Computed values

| Formula | Space group | System | Method | Remark | Result |
|---|---|---|---|---|---|
| ZrNi2Si2 | I4/mmm | Ir substituting for Ni, 1 in 10 | DFT-LDA | - | electronic DOS in a window of about ±0.4 eV centered on the Fermi energy 0.576 states/eV per atom |
| L12 Pt3Cr | - | Ga_Pt center, 1 in 24 | HSE06 hybrid DFT | - | electronic DOS in a window of about ±0.4 eV centered on the Fermi energy 0.552 states/eV per atom; spin polarization ratio near the Fermi energy 23.05 %; total spin moment per cell 26.03 μ_B; largest local magnetic moment (spin contribution) 3.488 μ_B |
| Ni5AlPt8Hf2 | #1 | far pair | r2SCAN+rVV10 | - | electronic DOS in a window of about ±0.4 eV centered on the Fermi energy 0.645 states/eV per atom; spin polarization ratio near the Fermi energy -39.25 %; largest local magnetic moment (spin contribution) 1.022 μ_B |
| MnZnFe4O8 | F-43m | neutral H interstitial, 28-atom cell | HSE06 hybrid DFT | - | electronic DOS in a window of about ±0.4 eV centered on the Fermi energy 0.005 states/eV per atom; total spin moment per cell 21 μ_B; largest local magnetic moment (spin contribution) 4.046 μ_B |
| Al6Ni3CoRu2 | #156 | V_Ni^0 center (site 1 of 3), 36-atom cell | r2SCAN+rVV10 | - | electronic DOS in a window of about ±0.4 eV centered on the Fermi energy 0.398 states/eV per atom |
| CuPdTe4 | #10 | H_i^0 center, 24-atom cell | optB88-vdW | - | electronic DOS in a window of about ±0.4 eV centered on the Fermi energy 0.513 states/eV per atom |
| PtTiS3Te | #156 | As_S center (site 3 of 3), 16.7% As | r2SCAN+rVV10 | - | electronic DOS in a window of about ±0.4 eV centered on the Fermi energy 0.464 states/eV per atom |
| In2Pd3S2 | #166 | V_In^0 center (6-fold site), 28-atom cell | MS-B86bl | - | electronic DOS in a window of about ±0.4 eV centered on the Fermi energy 0.413 states/eV per atom |
| Ag4PdSr | #216 | O_i^0 center, 24-atom cell | GGA-PBEsol | - | electronic DOS in a window of about ±0.4 eV centered on the Fermi energy 0.293 states/eV per atom |
| Y5Ge3C | #193 | Si_Ge center, 1 in 12 | DFT-LDA | - | electronic DOS in a window of about ±0.4 eV centered on the Fermi energy 0.569 states/eV per atom |
| Nb5Ta6 | #12 | V_Ta^0 center (site 3 of 3), 33-atom cell | HSE12s | - | electronic DOS in a window of about ±0.4 eV centered on the Fermi energy 1.126 states/eV per atom |
| gamma′-Ni3Al | Pm-3m | Co substituting for Al, 1 in 8 | r2SCAN meta-GGA | - | electronic DOS in a window of about ±0.4 eV centered on the Fermi energy 0.654 states/eV per atom; spin polarization ratio near the Fermi energy -59.20 %; total spin moment per cell 10.93 μ_B; largest local magnetic moment (spin contribution) 2.207 μ_B |
| Sr2MgAu4Si3 | P-4m2 | - | GGA-PBEsol | - | electronic DOS in a window of about ±0.4 eV centered on the Fermi energy 0.388 states/eV per atom |
| CuAuTiHf | #99 | - | r2SCAN+SOC | - | electronic DOS in a window of about ±0.4 eV centered on the Fermi energy 0.504 states/eV per atom |
| Hf3Se | #82 | - | AM05 | - | electronic DOS in a window of about ±0.4 eV centered on the Fermi energy 0.661 states/eV per atom |
| Ga5MnZr | #123 | V_Mn^0 center, 28-atom cell | GGA-PBEsol | doubtful | electronic DOS in a window of about ±0.4 eV centered on the Fermi energy 0.441 states/eV per atom; spin polarization ratio near the Fermi energy -6.54 %; total spin moment per cell 1.934 μ_B; largest local magnetic moment (spin contribution) 1.320 μ_B |
| ordered Ge3.5Si1.5C3 | #8 | - | TPSS | - | electronic DOS in a window of about ±0.4 eV centered on the Fermi energy 0.079 states/eV per atom |
| Sn7Ge2Si5 | Imm2 | Al substituting for Sn (site 6 of 7), 1 in 14 | HSE06 hybrid DFT | - | electronic DOS in a window of about ±0.4 eV centered on the Fermi energy 0.104 states/eV per atom |
| AlCr4B6 MAB phase | - | Ge_Al center, 1 in 4 | MS0 | - | electronic DOS in a window of about ±0.4 eV centered on the Fermi energy 0.377 states/eV per atom |
| ZnPdSrGe2 | #119 | - | GGA-PBEsol | - | electronic DOS in a window of about ±0.4 eV centered on the Fermi energy 0.335 states/eV per atom |
| AuPt2Ba6 | #162 | V_Ba^0 center, 27-atom cell | r2SCAN meta-GGA | doubtful | electronic DOS in a window of about ±0.4 eV centered on the Fermi energy 0.624 states/eV per atom |
| MoTi3Si4 | #36 | - | r2SCAN+SOC | - | electronic DOS in a window of about ±0.4 eV centered on the Fermi energy 0.555 states/eV per atom |
| Sc3S2 | #166 | Ar_i^0 center, 35-atom cell | r2SCAN meta-GGA | - | electronic DOS in a window of about ±0.4 eV centered on the Fermi energy 0.612 states/eV per atom |
| Ir2RuY4 | #166 | H_i^0 center, 28-atom cell | rev-vdW-DF2 | - | electronic DOS in a window of about ±0.4 eV centered on the Fermi energy 0.494 states/eV per atom |